With HSE, we obtain for the La(Hf)-Ta(Hf) complex in baddeleyite-type hafnium(IV) oxide (charge +1, spin 1/2, about C1 symmetry, nucleus: O with 2 Hf at 2.04 to 2.09 Å, 1 O at 2.09 Å and 1 La at 2.35 Å, with the most spin) a principal component of A(¹⁷O) with the smallest absolute value of 20.3 MHz, a ¹⁷O principal hyperfine coupling constant (middle by magnitude) of 21.7 MHz, a ¹⁷O A-tensor eigenvalue of largest magnitude of -215 MHz and an A_iso^core(¹⁷O) of 67.7 MHz.
Calculations on the N(O)-Cu(i) complex in alpha-aluminum(III) oxide [R-3c] (charge -1, spin 1/2, about C1 symmetry, nucleus: O with 4 Al at 1.85 to 2.08 Å, 2.08 Å from the atom with the most spin) with HSE (remark: this charge is never the stable one) yield a principal component of A(¹⁷O) with the smallest absolute value of -161 MHz, a ¹⁷O principal hyperfine coupling constant (middle by magnitude) of -162 MHz, a ¹⁷O A-tensor eigenvalue of largest magnitude of -205 MHz and an A_iso^core(¹⁷O) of 9.05 MHz.